We ran DFT-r2SCAN on magnesium at the Σ17 (530) symmetric grain boundary with tilt axis [001] in body-centred cubic molybdenum (substituting for Mo, 3.46 solute atoms per nm²) and found that its closest Mg-Mo approach is 2.77 angstrom, its closest Mg-Mg approach is 3.15 angstrom, its Bader charge of the Mg solute is 1.54 e and its expansion normal to the boundary relative to the clean boundary is 0.07 angstrom.